Compound	Space group	Theory	Remark	Formation energy referenced to the I-42d phases of Si2GeN4 and ZrSi2N4 [meV per atom]
ZrSi4GeN8	I-4	GFN1-xTB (tight binding)	doubtful: the cell and its end members may not have kept one structure	-177.0